Simulation summary

| Crystal | Case | Method | Remark | Result |
|---|---|---|---|---|
| aqueous oxidation of the Si-H bond of Si(SiH3)3-H (a cluster model of silicon) by peracetic acid with HF | 3 further explicit waters, etchant at 1 mol/L, its parts already together, one-step oxidation | ωB97M-V/C-PCM//B3LYP-D4 | this method missed its lab check; the change with temperature is unreliable; B3LYP-D4 and ωB97M-V disagree, so the saddle may be misplaced; probably too high, as this functional overestimates saddles with a long O-O bond | log10 of the Eyring rate constant per bond (s⁻¹) at 80 °C and 1 M preassociated etchant -10.3 |
| Ge(SiH3)(OH)2-H + H2O2 reaction (aqueous Ge-H oxidation, cluster model of SiGe) | 3 further explicit waters, etchant at 1 mol/L, one-step oxidation | PBE0-D3(BJ)/SMD//B3LYP-D4 | this method missed its lab check; the change with temperature is unreliable; B3LYP-D4 and ωB97M-V disagree, so the saddle may be misplaced; ωB97M-V's barriers for Ge and SiGe are far above those from measured etch rates | log10 of the Eyring rate constant per bond (s⁻¹) at 80 °C and 1 M etchant -7.1 |
| ethylenediamine-mediated hydrolysis of the Si–O linkage in the SiO2 model compound Si(OH)2F-OSi(OH)3 under aqueous conditions | 3 further explicit waters, etchant at 1 mol/L, associative path | r2SCAN-D4/SMD//B3LYP-D4 | this method missed its lab check; the change with temperature is unreliable | log10 of the Eyring rate constant per bond (s⁻¹) at 80 °C and 1 M etchant 5.6 |
| Si–N bond cleavage by aqueous H2PO4⁻ in the silicon nitride cluster model Si(OH)3-N(SiH3)2 | 3 further explicit waters, etchant at 1 mol/L, associative path | r2SCAN-D4/SMD//B3LYP-D4 | this method missed its lab check; the change with temperature is unreliable; ωB97M-V's Si-N barriers are far below those from measured etch rates | log10 of the Eyring rate constant per bond (s⁻¹) at 80 °C and 1 M etchant 2.7; log10 of the Eyring rate constant per bond (s⁻¹) at 160 °C and 1 M etchant 2.6 |